Simulation summary

rSCAN predicts that trigonal Ti2RuAl3 [P3m1, no. 156] has an atomic volume of 16 Å^3/atom.